First-principles data

[MACE-MPA-0 (machine-learned potential)] rhombohedral LuSc3O6 [R3, #146]: shear modulus (Hill average) = 82.17 GPa, Young's modulus (Hill average) = 211.2 GPa, elastic constant C11 = 296.7 GPa, elastic constant C12 = 135.9 GPa, elastic constant C13 = 97.70 GPa, elastic constant C33 = 235.6 GPa
[PBEsol] monoclinic ScAg3As2O8 [C2/m, #12]: shear modulus (Hill average) = 18.57 GPa, Young's modulus (Hill average) = 52.48 GPa, Poisson's ratio (Hill average) = 0.413, longitudinal speed of sound in a polycrystal = 4.646 km/s